DFT results

When a surface Ru atom (bonded to H and 9 Ru; level with the adsorbate-free surface's top heavy atom; one of 6 alike) beside reacted SiH3(NiPr2) (split into C6H14NSi (on Ru) and 3 × H (on Ru)) on pristine ruthenium (0001) substrate (adsorption density 0.99 nm⁻²) is calculated with PBEsol ΔSCF on r²SCAN+rVV10 geometries (remark: its lab check passed, but had no case like this; other products may be lower), the BE(Ru 3d5/2) relative to the Fermi edge with single-line experimental calibration is 279.69 eV and the ΔBE(Ru 3d5/2) vs. the substrate peak is -0.30 eV.
We ran RPBE ΔSCF on r²SCAN+rVV10 geometries on a surface Ru atom (bonded to 6 Al and 4 Ru, and to Cl and W of the adsorbate; 0.2 Å above the adsorbate-free surface's top heavy atom; one of 2 alike) beside intact adsorbed WOCl4 on pristine RuAl (110) facet (adsorption density 1.00 nm⁻²) (remark: its lab check passed, but had no case like this; its calibration, in a metal, may not carry over; at best metastable, as a reacted form is lower) and found that its BE(Ru 3d5/2) relative to the Fermi edge with single-line experimental calibration is 278.96 eV.